Calculated properties

formula & system & functional & remark & BDE at 0 K [eV] \\
\hline
dissociation of PbOF$_2$ into PbF$_2$ and O in the gas phase & - & CCSD(T)//ωB97X-D3(BJ) & not checked against measurements & 0.58 \\
gas-phase dissociation 4-MeOC6H4NH2 → C6H6N (SMILES Nc1cc[c]cc1) + OCH3 & parent molecule: 4-methoxyaniline & B2GP-PLYP-D3(BJ)//ωB97X-D3(BJ) & not checked against measurements & 4.30 \\
the gas-phase dissociation imidazole → C3H3N2 (SMILES C1=CN=C[N]1) + H & - & CCSD(T)//ωB97X-D3(BJ) & not checked against measurements & 4.07 \\
gas-phase dissociation NtBu → tBu + N & parent molecule: tert-butylnitrene & CCSD(T)//ωB97X-D3(BJ) & not checked against measurements & 2.99 \\
vapor-phase HOCH$_2$CH$_2$OH splitting into neutral CH$_2$CH$_2$OH and OH fragments & parent molecule: ethylene glycol & r²SCAN-D4//ωB97X-D3(BJ) & not checked against measurements & 3.76 \\
dissociation of POBr into PBr and O in the gas phase & - & PBE0-D3(BJ)//ωB97X-D3(BJ) & not checked against measurements & 6.20 \\
dissociation of SiClBr into SiCl and Br in the gas phase & - & PBE0-D3(BJ)//ωB97X-D3(BJ) & not checked against measurements & 3.74 \\
the gas-phase dissociation BMe(OH) → B(OH) + CH3 & - & CCSD(T)//ωB97X-D3(BJ) & not checked against measurements & 2.25 \\
the gas-phase dissociation Ir(thd) → Ir + thd & thd: 2,2,6,6-tetramethyl-3,5-heptanedionato & B2GP-PLYP-D3(BJ)//ωB97X-D3(BJ) & not checked against measurements; includes a large, rough spin-orbit shift & 3.50 \\
the gas-phase dissociation TiCl3(NEtMe) → TiCl3 + NEtMe & - & PBE0-D3(BJ)//ωB97X-D3(BJ) & not checked against measurements & 3.00 \\
gas-phase dissociation TeH(iPr) → Te(iPr) + H & - & CCSD(T)//ωB97X-D3(BJ) & not checked against measurements; a structure keeps a stray imaginary mode & 2.71 \\
gas-phase dissociation TaF4(SMe) → TaF3(SMe) + F & - & ωB97M-V//ωB97X-D3(BJ) & not checked against measurements & 5.91 \\